Simulation summary

We ran RPBE + Boltzmann transport on Ni3Sn4 (C2/m) (remark: the same calculation in r2SCAN missed its lab check) and found that its phonon-limited resistivity at 373 K (xx, along a) is 28.8 μΩ cm, its phonon-limited resistivity at 373 K (yy, along b) is 14.2 μΩ cm, its phonon-limited resistivity at 373 K (zz) is 26.4 μΩ cm, its phonon-limited resistivity at 373 K (xz) is 9.87 μΩ cm and its phonon-limited resistivity at 373 K (averaged over directions) is 19.5 μΩ cm.